DFT results

Formula & Symmetry & Method & Magnetization M [μB/atom] \\
\hline
AlO(OH)·H$_2$O & P1 & r2SCAN+rVV10 & 0.00 \\
uranium monoantimonide & R$\bar{3}$m & PBE & 0.00 \\